Sb₂Se₂S [C2/m]; r²SCAN+rVV10; average volume per atom: 26.2 Å³/atom
ordered HgS₀.₂₅Te₀.₇₅ [P3m1]; PBEsol+U; average volume per atom: 32.3 Å³/atom